Calculations on In₄Te₃S in #65 with PET-MAD-S 1.6 (machine-learned potential) yield a formation energy of -0.4 eV/atom.
Calculations on tantalum tin sulfide (TaSnS₈) in #89 with PET-OMat-S (machine-learned potential) yield a formation energy of -0.3 eV/atom.
With PET-OMat-S (machine-learned potential), we obtain for Ti₆NiZn intermetallic in #200 a formation energy of -0.1 eV/atom.
Calculations on lanthanum yttrium aluminum oxide (LaYAl₂O₆) in #123 with DFT-PBEsol (remark: doubtful: it includes the strain energy of another functional's geometry) yield a formation energy of -3.4 eV/atom.
With rev-vdW-DF2, we obtain for silver tantalum niobium sulfide (Ag₂TaNbS₆) in #26 a formation energy of -0.8 eV/atom.
Calculations on scandium aluminum oxide (ScAlO₃) in #12 with MACE-MPA-0 (machine-learned potential) yield a formation energy of -3.4 eV/atom.
With PET-MAD-S 1.6 (machine-learned potential), we obtain for AlB₃N₄ in #25 (remark: doubtful: it includes the strain energy of another functional's geometry) a formation energy of -1.0 eV/atom.
Calculations on Al₂In₂PAs₂Sb in #25 with PBE+D4 yield a formation energy of -0.2 eV/atom.